CdBeSeTe (No. 25), (100) biaxial strain, ε = +1.5% / optPBE-vdW / volume 27 Å^3/atom
V2TaN3 (No. 123), cell parameters taken from TaNb2N3 / HSE06 (remark: doubtful; without LO-TO splitting) / ω_max(Γ) 474 1/cm
ordered Na1.5Li0.5BF5 (No. 12) / r²SCAN+D3(BJ) / direction-averaged optical dielectric constant 1.720 / direction-averaged n(0) 1.312
Mo2TaTiGe2 (No. 99) / r²SCAN (remark: without LO-TO splitting) / ω_max(Γ) 274 1/cm
MgBe3S3Se (No. 156) / PBEsol / lowest optical-branch frequency at the BZ center (negative for an imaginary mode) 70.18 1/cm / direction-averaged optical dielectric constant 5.295 / direction-averaged n(0) 2.301 / extraordinary minus ordinary refractive index 0.026
HgAg2GeS4 (No. 121), (001) biaxial strain, ε = -2% / mBEEF / volume 23 Å^3/atom
MoTi3N4 (Pmmm) / r²SCAN+SOC / formation energy -1.5 eV atom⁻¹
m-lanthanum niobate / r²SCAN / formation energy -3.4 eV atom⁻¹
SrCaZn2Si2 (P-3m1) / MS2 / mean density of states in a window of roughly ±0.2 eV centred on EF 0.202 states/eV per atom
MnNi5 (P2/m) / r²SCAN / volume 11 Å^3/atom
Cs2SI4 (No. 139) / HSE06 / computed Eg (direct) 2.690 eV
Ga2OsTi (No. 216) / r²SCAN / volume 15 Å^3/atom
RbLi2CuSe2 (I4mm) / r²SCAN / average electron effective mass 0.38 m0
CdCa2O3 (No. 164), cell parameters taken from Ca2MgO3 / HSE06 / computed Eg (direct) 4.809 eV
ordered Na0.5Li0.5AlTe2 (No. 82) / mBEEF / volume 32 Å^3/atom
NiZnRuTa (No. 47) / MACE-MPA-0 (machine-learned potential) / lowest optical-branch frequency at the BZ center (negative for an imaginary mode) 88.58 1/cm
NbZr3Hf2N6 (No. 187) / HSE06 / mean density of states in a window of roughly ±0.4 eV centred on EF 0.234 states/eV per atom
Ni2Sc2Ge (No. 71) / PET-OMAD-S (machine-learned potential) (remark: without LO-TO splitting) / ω_max(Γ) 271 1/cm
Ni2Nb (No. 63), (001) biaxial strain, ε = +1.6% / r²SCAN / lowest optical-branch frequency at the BZ center (negative for an imaginary mode) 82.35 1/cm
In3PSb2 (No. 156) / HSE06 (remark: without LO-TO splitting) / ω_max(Γ) 303 1/cm
HfNbTa2Ge2 (Cmcm) / GAM / formation energy -0.4 eV atom⁻¹
InSi3C3N (Pm) / LDA / hole eff. mass (directional harmonic avg.) 0.645 m0
ZnIrTi4 (No. 123) / LDA / mean density of states in a window of roughly ±0.2 eV centred on EF 0.673 states/eV per atom
Hf2NbC3 (P-3m1), +1.6% uniaxial strain along [0001] / r²SCAN / mean density of states in a window of roughly ±0.2 eV centred on EF 0.249 states/eV per atom / elastic strain energy 4.695 meV atom⁻¹ / σ (uniaxial, tension positive) 7.585 GPa